First-principles data

formula & symmetry & functional & result & measured \\
\hline
Pa$_{2}$GeO$_{6}$ & P2$_{1}$/m, #11 & r²SCAN+rVV10 & density 7.90 g/cm³; energy above competing phases 77 meV/atom; cohesive energy 7.14 eV/atom & - \\
RhIrGe2 & Pmn21 & DFT-LDA & density 12.31 g/cm³; states at Fermi level 0.49 per eV per atom & - \\
PtCuZn2 & Fm-3m & r²SCAN+rVV10 & density 12.16 g/cm³; energy above competing phases 19 meV/atom; cohesive energy 3.78 eV/atom; states at Fermi level 0.28 per eV per atom & - \\
Ti2NbN4 & P-3m1 & r2SCAN meta-GGA & density 5.87 g/cm³; energy above competing phases 268 meV/atom; cohesive energy 6.28 eV/atom; states at Fermi level 0.35 per eV per atom & - \\
KLi$_{3}$Ba$_{2}$Y$_{2}$ZrO$_{9}$ & C222$_{1}$, #20 & r2SCAN meta-GGA & density 4.84 g/cm³; energy above competing phases 32 meV/atom; cohesive energy 5.72 eV/atom & - \\
intermetallic Ti$_{2}$RuAu$_{2}$ & I4/mmm, #139 & r2SCAN meta-GGA & density 12.36 g/cm³; energy above competing phases 112 meV/atom; cohesive energy 5.02 eV/atom; states at Fermi level 0.73 per eV per atom & - \\
Zr3Ge2Sb4 & Pmm2 & r2SCAN meta-GGA & density 7.55 g/cm³; energy above competing phases 1 meV/atom; cohesive energy 4.54 eV/atom; states at Fermi level 0.27 per eV per atom & - \\
UReB$_{4}$ (uranium rhenium boride) & P-6, #174 & r2SCAN meta-GGA & density 12.48 g/cm³; energy above competing phases 143 meV/atom; cohesive energy 6.73 eV/atom; states at Fermi level 0.41 per eV per atom & - \\
SrBe$_{4}$O$_{5}$ (strontium beryllium oxide) & P321, #150 & r2SCAN meta-GGA & density 3.49 g/cm³; energy above competing phases 33 meV/atom; cohesive energy 6.07 eV/atom & - \\
Ni$_{4}$Zn$_{2}$AlGe (nickel zinc aluminum germanide) & P4/mmm, #123 & DFT (PBEsol) & density 8.28 g/cm³; energy above competing phases 16 meV/atom; states at Fermi level 0.50 per eV per atom & - \\
MnIn22SiAs8Se24 & Cm & r²SCAN+rVV10 & density 5.24 g/cm³; energy above competing phases 35 meV/atom; cohesive energy 3.34 eV/atom & - \\
LaHfN2 & R-3m & DFT (PBEsol) & density 10.16 g/cm³; energy above competing phases 85 meV/atom; states at Fermi level 0.31 per eV per atom & - \\
Pd$_{6}$AsS & P2$_{1}$/m, #11 & HSE06 hybrid DFT & density 10.11 g/cm³; energy above competing phases 46 meV/atom & - \\
GeSe & R-3m, #166 & r²SCAN+D4 & density 4.53 g/cm³; energy above competing phases 70 meV/atom & GeSe (Pnma): density 5.6 g/cm³ \\
SnGe$_{8}$As & R-3m, #166 & r²SCAN+rVV10 & density 5.47 g/cm³; energy above competing phases 18 meV/atom; cohesive energy 3.90 eV/atom; states at Fermi level 0.12 per eV per atom & - \\
InVI$_{3}$ (indium vanadium iodide) & P6$_{3}$/mmc, #194 & r²SCAN+rVV10 & density 5.18 g/cm³; energy above competing phases 78 meV/atom; cohesive energy 3.01 eV/atom & - \\
Sr$_{4}$InO$_{5}$ (strontium indium oxide) & I4, #79 & r2SCAN meta-GGA & density 5.39 g/cm³; energy above competing phases 125 meV/atom; cohesive energy 4.96 eV/atom; states at Fermi level 0.14 per eV per atom & - \\
CsTa3SnSb2 & C2/m & r²SCAN+rVV10 & density 9.25 g/cm³; energy above competing phases -24 meV/atom; cohesive energy 5.30 eV/atom; states at Fermi level 0.18 per eV per atom & - \\
Al$_{2}$SbAs & P-4m2, #115 & r²SCAN+rVV10 & density 4.03 g/cm³; energy above competing phases 32 meV/atom; cohesive energy 3.73 eV/atom & - \\
Y$_{2}$Th$_{4}$SnSe$_{12}$ (yttrium thorium tin selenide) & P-31m, #162 & r²SCAN+rVV10 & density 5.91 g/cm³; energy above competing phases 121 meV/atom; cohesive energy 5.48 eV/atom & - \\
In3Se4S & Cm & r²SCAN+rVV10 & density 5.35 g/cm³; cohesive energy 3.30 eV/atom; states at Fermi level 0.33 per eV per atom & - \\
intermetallic ZnAl$_{3}$ & Pm-3m, #221 & r2SCAN meta-GGA & density 3.87 g/cm³; energy above competing phases 41 meV/atom; cohesive energy 3.02 eV/atom; states at Fermi level 0.35 per eV per atom & - \\
SrTi3O7 & C2/c & r2SCAN meta-GGA & density 4.40 g/cm³; cohesive energy 6.60 eV/atom & - \\
LaBr2 & P-3m1 & r²SCAN+rVV10 & density 4.95 g/cm³; energy above competing phases 50 meV/atom; cohesive energy 4.42 eV/atom; states at Fermi level 0.23 per eV per atom & - \\